Calculated properties

Task: estimate the DFT-r2SCAN result for PbCa3F2 [Cmcm, #63].
Answer: B/G 1.59, longitudinal sound velocity 4.27 km s⁻¹, transverse acoustic velocity 2.50 km s⁻¹, vm 2.77 km s⁻¹, Debye temperature θD 290 K and lower limit of lattice thermal conductivity 0.64 W m-1 K-1

Task: estimate the r2SCAN+U result for Co2FeGeO6 [R3].
Answer: B/G 2.24, longitudinal sound velocity 7.65 km s⁻¹, transverse acoustic velocity 4.05 km s⁻¹, vm 4.52 km s⁻¹, Debye temperature θD 633 K and lower limit of lattice thermal conductivity 1.9 W m-1 K-1